Computed values

According to GGA-PBEsol, NbTaW2 (space group P2/m, #10) has a lattice constant a of 2.786 Å, a lattice constant b of 4.521 Å and a lattice constant c of 5.306 Å.

According to GGA-PBE, Ba2O9SrTi3 (space group P4mm, #99) has a lattice constant a of 3.970 Å and a lattice constant c of 12.41 Å.